Simulation summary

AuZn (100) [Pm3̄m]/Si₂CN₄ (100) [Aea2] stack | r2SCAN+rVV10 | shortest nearest-neighbor distance across the interface: 1.95 angstrom | interface dipole (ID): -0.664 eV
Pt (100) [Fm3̄m]/FeSi (100) [P2₁3] stack | r2SCAN+rVV10 | shortest nearest-neighbor distance across the interface: 2.25 angstrom | interface dipole (ID): 1.18 eV
SnF₄ (001) [I4/mmm] deposited on InP (110) [F4̄3m], lattice match 2 | r2SCAN+rVV10 with HSE06 band edges | VBO (SnF₄ − InP): -5.28 eV | CBO (SnF₄ − InP): -1.12 eV
yttrium zirconium nitride YZr₅N₆ in C2/m | DFT-r2SCAN | density: 7.02 g/cm^3 | energy above the lowest-energy combination of other phases: 22 meV atom⁻¹ | cohesive energy: 7.04 eV/atom | DOS at the Fermi level: 0.31 per eV per atom
La₂Pd₄Ge₃As in P4mm | DFT-r2SCAN | bulk modulus B: 113 GPa
NbIr (110) [P4/mmm]/BaO (100) [Fm3̄m] interface | r2SCAN+rVV10 with HSE06 band edges (remark: this method failed a lab check: a barrier's change between two metals on one substrate) | n-type Schottky barrier: 0.0580 eV | p-type Schottky barrier: 3.17 eV
LaTaO₄ (100) [P2₁/c] deposited on PbTe (110) [Fm3̄m] | r2SCAN+rVV10 with HSE06 band edges | VBO (LaTaO₄ − PbTe): -3.08 eV | CBO (LaTaO₄ − PbTe): 1.53 eV
ZrSe₂ (0001) [P3̄m1]/CuGaSe₂ (101) [I4̄2d] stack | r2SCAN+rVV10 | work of separation: 0.228 J/m² | shortest nearest-neighbor distance across the interface: 2.43 angstrom | interface dipole (ID): 0.169 eV